DFT results

Task: estimate the PBEsol on r²SCAN+rVV10 geometries result for a free-standing (001) film of 6 cation layers cut from polar orthorhombic (Pca21) Hf0.5Zr0.5O2 (polar axis c, Hf and Zr in alternate planes, 1×2 cell, with 2 × (OH⁻ added on the positive face and H⁺ added on the negative face), doped with 2 Nd for Hf and 1 O vacancy per 53 Å² cell, dopants in the outermost cation layer at the polarization's negative face) (remark: not checked against measurements; sensitive to the arrangement of H).
Answer: change on doping in the vacuum-level step (polarization's positive face minus polarization's negative face) 0.38 eV